DFT results

With PBEsol on rescaled r2SCAN geometries, we obtain for decohesion between adjacent (10-10) planes in hexagonal Be in #194 (split where the atomic layer spacing is 1.31 Å) (remark: not checked against measurements) a relaxed work of separation W_sep in the 1×1 surface cell (both surfaces combined) of 4.19 J/m^2, a rigid decohesion energy (sum over both surfaces, no relaxation) of 4.33 J/m^2 and a maximum traction under rigid separation (estimated at the r2SCAN peak-traction opening) of 34.0 GPa. Calculations on the reaction O-H* + Hf(NMe2)4 → O-Hf(NMe2)3* + HNMe2 (Hf(NMe2)4 = tetrakis(dimethylamido)hafnium) at a full inhibitor layer of methanethiol (bound by MeSH + OH* → CH3S* + H2O; 3.3 per nm²) on a-HfO2 (6.7 OH/nm²) (1.19 nm² supercell, gas pressure 10 Pa) with transition-state theory on ωB97M-V//r2SCAN+rVV10 (remark: not checked against measurements; from a constrained structure, not a true saddle; one patch of a glass that a learned potential made; with estimated vibrations) yield a log10 of the reverse rate constant in s⁻¹ at 250 °C of 11.1 and a log10 of the reactive uptake coefficient at 250 °C of 0.0. With HSE, we obtain for a Be substitutional (Be(Si)) in diamond cubic Si in #227 (charge -1, spin 1/2, about C3v symmetry, nucleus: Si with 1 Be at 2.20 Å and 3 Si at 2.35 to 2.37 Å, 3.65 Å from the atom with the most spin, mean of 3 alike) (remark: probably depends on the cell's size) a site spin magnetisation (Voronoi-cell integration) of 0.025 electrons, a Np↑ − Np↓ in the atom's PAW sphere of 0.010 electrons and a d-orbital spin population in the atom's PAW sphere of 0.002 electrons. Calculations on the reaction O-H* + SiH(NMe2)3 → O-SiH(NMe2)2* + HNMe2 (SiH(NMe2)3 = tris(dimethylamino)silane) at a full inhibitor layer of (dimethylamino)trimethylsilane (bound by SiMe3(NMe2) + H* → SiC3H9* + C2H7N; 2.8 per nm²) on a-SiO2 (4.1 OH/nm²) (1.45 nm² supercell, gas pressure 10 Pa) with transition-state theory on r2SCAN+rVV10 (remark: not checked against measurements; a higher saddle may lie on the way; an unconfirmed saddle; one patch of a glass that a learned potential made; the by-product is still bonded; the slab has a lower form; with estimated vibrations) yield a base-10 logarithm of the per-site net rate in s⁻¹ at 150 °C, assuming no competing reactions of -23.2, a base-10 logarithm of the per-site net rate in s⁻¹ at 250 °C, assuming no competing reactions of -19.5 and a base-10 logarithm of the per-site net rate in s⁻¹ at 350 °C, assuming no competing reactions of -16.9. Calculations on a N interstitial (N(i)) in cubic BN in #216 (in the q = -1 charge state) with r²SCAN yield an average net Bader charge of 4 nitrogen atoms at a distance of 2.6 Å from the defect centre of -2.17 e. Calculations on the (201) face of cubic PdAl in #198 (outer planes as cut: Pd/Al/Al/Al at depths of 0.0/0.2/0.5/0.9 Å) with RPBE//rev-vdW-DF2 (remark: not checked against measurements) yield a work function φ of 3.98 eV. With RPBE//rev-vdW-DF2, we obtain for CHCHC on Rh(211) (remark: the same calculation in rev-vdW-DF2 missed its lab check) a formation energy (reference species: CH4(g), H2(g)) of 3.52 eV. Calculations on an In atom (neighbours O at 2.05, 2.13, 2.16, 2.17 and 2.31 Å; nearest metal Ga at 3.10 Å; 2.26 Å from the defect) at an O vacancy (charge +2; the missing O was bonded to 2 In and 2 Ga; nearest metals In at 2.3 Å, Ga at 2.5 Å, In at 2.6 Å, Ga at 3.0 Å and Ga at 3.3 Å) in reduced-density amorphous InGaZnO4 (ρ = 5.53 g cm⁻³) with HSE06 ΔSCF on r2SCAN geometries (remark: not checked against measurements; a learned potential made the glass; without the cell's charged background, about 0.2 eV higher per unit of positive charge) yield an In 3d core-level binding energy shift relative to the In average in the defect-free film of 0.57 eV. With B2GP-PLYP-D3(BJ)//ωB97X-D3(BJ), we obtain for the gas-phase dissociation BCl2(dmp) → BCl(dmp) + Cl (dmp: 3-dimethylaminopropyl) (remark: not checked against measurements) a 0 K bond dissociation energy of 5.03 eV. Calculations on orthorhombic TaNi2TeSe in #62 (r²SCAN geometry, b < a < c setting) with LAK + Boltzmann transport with a constant mean free path (remark: not checked against measurements; without dispersion, so weakly bound layers or chains may lie too far apart) yield a relative resistivity change in a transverse magnetic field (orbital effect, averaged over three axes, B times mean free path of 100 T nm) of 1.9 %, a relative resistivity change in a transverse magnetic field (orbital effect, averaged over three axes, B times mean free path of 1000 T nm) of 46 %, a relative resistivity change from orbital motion in a longitudinal magnetic field, averaged over three axes at Bℓ = 100 T nm of 1.2 % and a relative resistivity change from orbital motion in a longitudinal magnetic field, averaged over three axes at Bℓ = 1000 T nm of 14 %. Calculations on Al0.75Sc0.25N (wurtzite), Lu content 8.33% of cation sites (0 GPa, Al32Sc12Lu4N48 quasirandom supercell, single configuration, one polar domain) with r²SCAN (remark: the same calculation in r2SCAN+rVV10 missed its lab check) yield a d33 of 18.1 pm/V, a d31 of -6.8 pm/V, a d15 of -2.5 pm/V and a d33,f with in-plane substrate clamping, along c of 10.37 pm/V. With LC-ωPBE-D3(BJ)/SMD//B3LYP-D4, we obtain for the aqueous cleavage of the Ge-F bond of Ge(OH)3-F by OH⁻ (3 further explicit waters, etchant at 1 mol/L, associative path) (remark: this method missed its lab check; the change with temperature is unreliable) a per-bond log10 TST rate (rate in s⁻¹) for 1 M etchant at T = 80 °C of 8.8. Calculations on the reaction RuO(Cp)* → Ru(Cp)* + O* on Ru(0001) with harmonic transition-state theory on rev-vdW-DF2 (remark: this method missed its lab check on barriers) yield a log10 of the forward rate constant in s⁻¹ at 200 °C of 11.2, a log10 of the forward rate constant in s⁻¹ at 300 °C of 11.5, a log10 of the forward rate constant in s⁻¹ at 400 °C of 11.7 and a log10(k_rev/s⁻¹) at 300 °C, per site at unit coverages of 5.3. With HISS, we obtain for interstitial H in amorphous In-Zn oxide (In:Zn = 1:3) (153-atom sample no. 5, Fermi level at the conduction band minimum, against ½H2) (remark: a learned potential made the glass; not checked against measurements) an E_form (q = +1, most stable site) of -0.96 eV, a formation energy at the most stable site in charge state -1 (hydride only at charge -1) of 0.77 eV and a most-stable-site formation energy (charge -1, OH plus two adjacent trapped electrons) of 0.06 eV. With r2SCAN-D4//ωB97X-D3(BJ), we obtain for gaseous TiO (name: titanium monoxide) (remark: not checked against measurements) a VIE of 7.03 eV, an EA_v of 0.90 eV, an EA_ad of 0.93 eV and an anion vertical detachment energy of 0.94 eV. With scalar-relativistic r2SCAN, we obtain for an isolated Be⁰–Cs⁰ atom pair (Cs → Be (at rest), vs. E_lab, classical scattering on the repulsive part of V(r), lowest state found) (remark: not checked against measurements) a stopping cross section due to elastic nuclear collisions at 1575 eV of 547 eV Å², a stopping cross section due to elastic nuclear collisions at 4724 eV of 839 eV Å², a stopping cross section due to elastic nuclear collisions at 15747 eV of 1210 eV Å² and a stopping cross section due to elastic nuclear collisions at 47242 eV of 1470 eV Å². With ωB97M-V//ωB97X-D3(BJ), we obtain for gaseous LaCl (name: lanthanum monochloride) (remark: not checked against measurements; spin-contaminated) an anion vertical detachment energy of 0.95 eV. Calculations on the reaction [C4H3N]H* + HfCp(NMe2)3 → [C4H3N]Hf(C5H5)(NMe2)2* + HNMe2 (HfCp(NMe2)3 = (cyclopentadienyl)tris(dimethylamido)hafnium) at a full inhibitor layer of pyrrole (bound by pyrrole → C4H4N* + ½ H2; 4.7 per nm²) on clean (110) surface of tungsten (1.48 nm² supercell) with r2SCAN+rVV10 (remark: an unconfirmed saddle) yield a transition-state H-N distance of the reacting pairs, shorter of the two of 1.05 Å, a TS H···N distance, longer reacting contact of 1.74 Å, a transition-state Hf-N distance of the reacting pairs, shorter of the two of 2.34 Å and a TS Hf···N distance, longer reacting contact of 3.25 Å. Calculations on an O atom (bonded to 2 Ga; 3.40 Å from the defect) at interstitial H (charge -1; as a hydroxyl; nearest metals Ga at 2.3 Å, Zn at 2.3 Å, In at 2.6 Å, Ga at 2.8 Å and Ga at 3.0 Å) in amorphous In-Ga-Zn oxide (In:Ga:Zn = 1:2:1) with r²SCAN (remark: such values missed their lab check; a learned potential made the glass; it may ionize in a larger cell; metals trap two of the electrons, and in HSE06 such forms are almost never as stable as charge +1) yield a C_Q(¹⁷O) of -5.58 MHz and an electric field gradient asymmetry parameter of 0.74. With r2SCAN-D4//ωB97X-D3(BJ), we obtain for Al(SiH3)(g) + e⁻ → Al(g) + SiH3⁻(g) (remark: not checked against measurements) a 0 K thermochemical limit for the reaction of 0.94 eV. Calculations on a surface Ru atom (bonded to 6 Al and 4 Ru, and to C and Ga of the adsorbate; 0.2 Å above the adsorbate-free surface's top heavy atom) beside reacted GaMe3 (split into CH3Ga (on Ru), CH3 (on Ru) and CH3 (on Al and Ru)) on bare RuAl(110) (coverage 1.00 per nm²) with PBEsol ΔSCF on r2SCAN+rVV10 geometries (remark: its lab check passed, but had no case like this; its calibration, in a metal, may not carry over; other products may be lower) yield a binding energy of the Ru 3d5/2 photoemission line (zero at the Fermi level, calibrated using one measured line) of 278.98 eV. With RPBE//r2SCAN+rVV10, we obtain for the reaction O-H* + SiMe3(NMe2) → O-SiMe3* + HNMe2 (first ligand exchange) on GaN(0001), with OH on three in four of the top Ga atoms and H2O on the rest (1.05 nm² cell) (remark: not checked against measurements; the polar slab has an unscreened field) a pre-reaction adsorption energy, negative when bound of 0.33 eV, a reaction energy from separated reactants to separated products of 0.13 eV, a reaction energy to the adsorbed product state, referenced to the separated reactants, before desorption of 0.43 eV and an energy needed to release the adsorbed product into the gas phase of -0.30 eV. With r2SCAN with HSE06 band edges, we obtain for interstitial As in zinc-blende GeSi in F-43m (remark: a lower state may be missing) a charge-state transition level (+/0) referenced to the VBM of 0.46 eV, a charge-state transition level (+/0) under the CBM of 0.63 eV, a charge-state transition level (0/−) referenced to the VBM of 0.74 eV and a charge-state transition level (0/−) under the CBM of 0.35 eV. With r²SCAN, we obtain for Al migration by the interstitial mechanism in MgO in Fm-3m (path: the lowest for long-range travel, charge +3) (remark: not checked against measurements) an Em of 1.22 eV, a migration volume (positive if pressure raises the barrier) of 0.2 Å3, a slope of migration energy vs. tensile biaxial strain in the (001) plane of -3 meV/%, a lower limit over orientations of the slope of hopping barrier versus tensile strain, uniaxial loading along [110] of -12 meV/% and a (∂Em/∂ε)_max over orientations, uniaxial stress along [110], tension positive of 9 meV/%.